Simulation summary

According to r2SCAN (VASP, free layers: 2, k points: 12, layers: 4), oxygen on Re(0001) at +5% strain has an energy of adsorption of oxygen at 1/4 ML surface coverage of -4.05 eV, an O adsorption energy (θ = 1/4 → 1/2 ML) of -3.90 eV and an E<sub>ads</sub>(O) from 1/2 to 1 ML of -3.37 eV.
According to r2SCAN, tin replacing silicon at site 2 (surrounded by 2 Mo and 3 Si) in atomic plane 1 of sample 1 of an amorphous Mo<sub>0.33</sub>Si<sub>0.67</sub> contact on silicon has a volume increase due to the dopant of 11.7 Å^3, a residual energy (dopant removed) of 0.022 eV and an absolute value of the volume change that persists after the dopant is removed of 1.1 Å^3.
At the HSE06 level, Ge hopping along B(for Si⁰)-Si³⁺-O at a Si(001)/SiO2 interface, model A (entry 25: Si-Si 2.34 Å, Si-O-Si 140°) shows an energy change ΔE of the diffusion jump of -0.460 eV.
At the HSE06 with spin–orbit coupling level, B for Si in plane 4 (site 1, with 4 Si as neighbours) at a contact of amorphous Ti0.50Si0.50 on Si, sample 23 shows a ΔE<sub>seg</sub> (bulk reference) of -0.69 eV and an electron SBH shift of 0.740 eV.
According to r2SCAN, the C-doped Σ27(552) Mo grain boundary (form 2, one C in interstice 2, one substituting for Mo at the open site) has a segregation energy normalized by the number of defects of -0.7 eV, a GB energy of 1.79 J/m², an excess free volume of 0.854 Å and a resistance-area product of 1.076 fΩ m².
According to HSE06, Cu diffusion via the O-Si⁴⁺-O path in a-SiO<sub>2</sub> with net charge +1 (model B, site 70, Si-O-Si bond angles of 132° and 141°) has a ΔE<sub>f</sub> referenced to the atom in the Si crystal and the host at the same charge q of -0.81 eV, an energy change ΔE of the diffusion jump of -3.32 eV and an E<sub>mig</sub> of 0 eV.
At the HSE06 (CP2K, on a learned potential's structure) level, Si diffusion along the Si⁰-Si³⁺-O path with its Si⁰ replaced by B at the SiO<sub>2</sub>/Si(001) interface (model A, entry 25, Si-Si bond length 2.34 Å, Si-O-Si bond angle 140°) shows an energy change ΔE of the diffusion jump of -0.810 eV and an E<sub>mig</sub> of 0.89 eV.
According to CCSD(T) at the basis limit, the SnCl<sub>2</sub> + H<sub>3</sub>Si–SiH<sub>3</sub> insertion reaction has a ΔE‡ for insertion of 150.75 kJ mol⁻¹, a reaction energy ΔE of -26.81 kJ mol⁻¹ and a singlet-triplet energy gap ΔE<sub>ST</sub> of the attacker of 276.66 kJ mol⁻¹.